KSrYCl6 (No. 163); DFT-HSE06; computed minimum direct band gap: 6.73 eV; computed Eg^SOC: 6.66 eV
K2PbPuCl8 (No. 47); DFT-HSE06; computed minimum direct band gap: 1.35 eV
CsNp2O7 (No. 10); DFT-r2SCAN; computed minimum direct band gap: 0.12 eV; computed Eg^SOC: 0.09 eV
YAuSnS3 (No. 62); DFT-HSE06; computed minimum direct band gap: 1.66 eV; computed Eg^SOC: 0.83 eV; computed direct band gap with SOC: 1.62 eV
BaAgSeF (No. 129); DFT-HSE06; computed minimum direct band gap: 2.27 eV; computed Eg^SOC: 2.19 eV
BiCrSnO6 (P42nm); DFT-HSE06; computed minimum direct band gap: 1.88 eV; computed Eg^SOC: 1.91 eV
CsRbGeCl4 (No. 107); DFT-HSE06; computed minimum direct band gap: 2.15 eV; computed Eg^SOC: 2.10 eV
Na5Nd4Si4O16F (I-4); DFT-r2SCAN (remark: 4f levels left out); computed minimum direct band gap: 5.39 eV